Calculated properties

| formula | space group | case | functional | remark | result |
|---|---|---|---|---|---|
| ScNiP(001) slab | Pnma | 3.5 Å thick film | r2SCAN meta-GGA | - | mean nearest-neighbor separation 2.299 angstrom; film thickness measured between the outermost atomic centers 2.401 angstrom; shortest interatomic distance 2.139 angstrom |
| In$_8$Al | - | film with its surfaces parallel to the (100) planes, ~10 Å thick, outermost In replaced by Cd | DFT (PBEsol) | - | mean nearest-neighbor separation 3.057 angstrom; out-of-plane distance between the outermost atoms 7.742 angstrom; distance from a substituent to the closest unsubstituted atom of the slab 3.041 angstrom |
| Ti5MnPt6 | Immm | (001) surface, 17.6 Å film | r2SCAN meta-GGA | doubtful | mean nearest-neighbor separation 2.728 angstrom; film thickness measured between the outermost atomic centers 16.27 angstrom; shortest interatomic distance 2.652 angstrom |
| ordered HgSe$_{0.5}$Te$_{0.5}$(110) slab | Pmn2$_1$ | 12.0 Å thick film | r2SCAN meta-GGA | - | mean nearest-neighbor separation 2.594 angstrom; film thickness measured between the outermost atomic centers 11.95 angstrom; shortest interatomic distance 2.467 angstrom |
| ordered Cd$_{0.6}$Zn$_{0.4}$Te(100) slab | I$\bar{4}$m2 | 4.5 Å thick film | HSE06 hybrid DFT | - | mean nearest-neighbor separation 2.663 angstrom; film thickness measured between the outermost atomic centers 2.791 angstrom; shortest interatomic distance 2.579 angstrom |
| RuRhPtAl$_3$(010) slab | Amm2 | 6.2 Å thick film | r2SCAN meta-GGA | - | mean nearest-neighbor separation 2.561 angstrom; film thickness measured between the outermost atomic centers 4.337 angstrom; shortest interatomic distance 2.528 angstrom |
| Mg2Ir3Zn6 | - | (100) film, about 9 Å thick (on the ordered crystal's own axes), with Ca for the outermost Mg | DFT (PBEsol) | - | mean nearest-neighbor separation 2.568 angstrom; out-of-plane distance between the outermost atoms 8.560 angstrom; distance from a substituent to the closest unsubstituted atom of the slab 2.946 angstrom |
| Ta$_8$Pd | - | film with its surfaces parallel to the (100) planes, ~10 Å thick, outermost Ta replaced by V | DFT (PBEsol) | - | mean nearest-neighbor separation 2.701 angstrom; out-of-plane distance between the outermost atoms 7.436 angstrom; distance from a substituent to the closest unsubstituted atom of the slab 2.625 angstrom |
| MgNbCo$_2$(110) slab | Fm$\bar{3}$m | 10.6 Å thick film | r2SCAN meta-GGA | - | mean nearest-neighbor separation 2.536 angstrom; film thickness measured between the outermost atomic centers 9.019 angstrom; shortest interatomic distance 2.458 angstrom |
| Pd$_5$Ag$_2$(110) slab | C2/c | 9.0 Å thick film | r2SCAN meta-GGA | - | mean nearest-neighbor separation 2.713 angstrom; film thickness measured between the outermost atomic centers 8.262 angstrom; shortest interatomic distance 2.636 angstrom |
| MnCo4Ni4 | I4/mmm | (100) surface, 11.1 Å film | DFT (PBEsol) | - | mean nearest-neighbor separation 2.391 angstrom; film thickness measured between the outermost atomic centers 9.720 angstrom; shortest interatomic distance 2.308 angstrom |
| Rh3Ga | - | (111) film, about 13 Å thick, with In for the outermost Ga | DFT (PBEsol) | - | mean nearest-neighbor separation 2.643 angstrom; out-of-plane distance between the outermost atoms 11.71 angstrom; distance from a substituent to the closest unsubstituted atom of the slab 2.719 angstrom |
| ilmenite-type zinc metatitanate(10$\bar{1}$1) slab | R$\bar{3}$ | 8.4 Å thick film | HSE06 hybrid DFT | - | mean nearest-neighbor separation 1.849 angstrom; film thickness measured between the outermost atomic centers 7.863 angstrom; shortest interatomic distance 1.723 angstrom |
| RhPd8 | I4/mmm | (110) surface, 17.4 Å film | r2SCAN meta-GGA | - | mean nearest-neighbor separation 2.727 angstrom; film thickness measured between the outermost atomic centers 15.48 angstrom; shortest interatomic distance 2.704 angstrom |
| YPd$_2$Sn$_2$(100) slab | P4/nmm | 6.6 Å thick film | r2SCAN meta-GGA | - | mean nearest-neighbor separation 2.708 angstrom; film thickness measured between the outermost atomic centers 5.243 angstrom; shortest interatomic distance 2.555 angstrom |
| Zr$_4$CoAg(110) slab | P4/mmm | 4.5 Å thick film | DFT (PBEsol) | - | mean nearest-neighbor separation 2.613 angstrom; film thickness measured between the outermost atomic centers 2.232 angstrom; shortest interatomic distance 2.427 angstrom |
| SrZn2Sn2 | P21/m | (100) surface, 4.7 Å film | r2SCAN meta-GGA | - | mean nearest-neighbor separation 2.834 angstrom; film thickness measured between the outermost atomic centers 2.683 angstrom; shortest interatomic distance 2.679 angstrom |
| wurtzite cadmium oxide(11$\bar{2}$0) slab | - | 7.2 Å thick film | DFT (PBEsol) | - | mean nearest-neighbor separation 2.136 angstrom; film thickness measured between the outermost atomic centers 5.556 angstrom; shortest interatomic distance 2.107 angstrom |
| Pt$_2$AgCu$_4$(11$\bar{2}$0) slab | R3m | 4.0 Å thick film | r2SCAN meta-GGA | - | mean nearest-neighbor separation 2.502 angstrom; film thickness measured between the outermost atomic centers 2.956 angstrom; shortest interatomic distance 2.360 angstrom |
| Ag$_3$Cu$_2$(101) slab | P4/nmm | 5.6 Å thick film | r2SCAN meta-GGA | - | mean nearest-neighbor separation 2.625 angstrom; film thickness measured between the outermost atomic centers 6.103 angstrom; shortest interatomic distance 2.403 angstrom |
| TbNi2Si2 | I4/mmm | (100) surface, 5.9 Å film | DFT (PBEsol) | - | mean nearest-neighbor separation 2.367 angstrom; film thickness measured between the outermost atomic centers 4.116 angstrom; shortest interatomic distance 2.186 angstrom |
| Ti3W4 | R-3m | (0001) surface, 12.7 Å film | r2SCAN meta-GGA | - | mean nearest-neighbor separation 2.630 angstrom; film thickness measured between the outermost atomic centers 11.31 angstrom; shortest interatomic distance 2.455 angstrom |
| Co2NiCu3 | P3m1 | (11-20) surface, 3.7 Å film | DFT (PBEsol) | - | mean nearest-neighbor separation 2.338 angstrom; film thickness measured between the outermost atomic centers 2.428 angstrom; shortest interatomic distance 2.126 angstrom |
| C40 titanium disilicide(11$\bar{2}$0) slab | - | 3.9 Å thick film | r2SCAN meta-GGA | - | mean nearest-neighbor separation 2.493 angstrom; film thickness measured between the outermost atomic centers 2.439 angstrom; shortest interatomic distance 2.416 angstrom |